PdPtS2 (space group Pmmm)
functional: DFT-r2SCAN
ε_∞ (r2SCAN): 14.94

monoclinic RhFeLi2O4 (space group P2/m)
functional: r2SCAN+U
E_form: -1.72 eV atom⁻¹

(211) tetragonal Al2CuRe surface (space group P4/mmm)
functional: DFT-r2SCAN
surface energy per unit area: 1.92 J m-2

(021) monoclinic Mo3Y2O12 surface (space group C2/c)
functional: DFT-r2SCAN
remark: perhaps lowered by a distortion
surface energy per unit area: 0.58 J m-2